r²SCAN run on ZrSe2Br2 (P-1), sheet, 1 layer finished: electron affinity = 4.39 eV
GGA-PBEsol run on beta-ZrSi, cobalt on the silicon site, 1 of 12 replaced finished: substitution energy = 1.30 eV
GGA-PBEsol run on Ni5Pt6P(0 0 1) slab (Immm), 11.5 Å thick layer finished: work function = 5.35 eV
HSE run on Ti2CO(1 1 0) slab (I41/amd), 6.0 Å thick layer finished: density of states within about 0.2 eV of the Fermi level = 0.371 states/eV per atom
HSE run on ordered LiSi0.5Ge1.5As3 (P1) finished: formation energy = -0.21 eV/atom
MS-PBEl run on Pd4Pt(1 1 0) slab (I4/m), 13.0 Å thick layer finished: density of states within about 0.2 eV of the Fermi level = 1.811 states/eV per atom
HISS run on SnPd5 (R32), lithium on the palladium site (next to 10 Pd and 2 Sn), 1 of 20 replaced finished: density of states within about 0.4 eV of the Fermi level = 0.349 states/eV per atom
LDA run on InScYN3(0 1 0) slab (Pmmn), 4.7 Å thick layer finished: ionization energy = 4.25 eV
HSE run on OsK2RbO4(1 0 0) slab (I-4m2), 12.7 Å thick layer finished: largest spin moment on one atom = 0.419 μB
vdW-DF2 run on NiMg4O5 (C2/m) (remark: doubtful) finished: mean electron effective mass = 2.88 m_e
r²SCAN run on Ir2Nb(0 0 1) slab (I41/amd), 6.0 Å thick layer finished: work function = 4.97 eV
LDA run on Cu5Pd4(0 0 1) slab (Immm), 10.6 Å thick layer finished: calculated band gap = 0.00 eV
HSE run on CuCa4 (Pm-3m), neutral calcium self-interstitial, calculated in a cell of 40 atoms (remark: doubtful: the cells may differ in a second way, such as a distortion that only some of them made, so their differences needn't come from the stated change) finished: density of states within about 0.4 eV of the Fermi level = 0.768 states/eV per atom
GGA-PBEsol run on LaYRuCu, (110) film, about 7 Å thick, with Ni for the outermost Cu finished: mean distance to the nearest neighbour = 2.831 Å, height between the outermost atoms = 5.210 Å, distance from a replaced site to the nearest atom of the rest of the film = 2.704 Å
r²SCAN+SOC run on Pt2IrY3Mg3 (P31m), neutral antisite platinum on the magnesium sublattice, 27-atom cell, μ_i = μ_i(pure element) (remark: doubtful: it includes the strain energy of another functional's geometry) finished: formation energy = -0.46 eV
HISS run on ordered Cd0.6Hg0.4S0.8Te0.2 (Imm2), neutral antisite tellurium on the mercury sublattice (next to 4 S), calculated in a cell of 30 atoms finished: calculated widest gap near the Fermi level = 1.094 eV, calculated gap between filled and empty levels = 1.094 eV, net spin moment of the cell = 2 μB, largest spin moment on one atom = 0.757 μB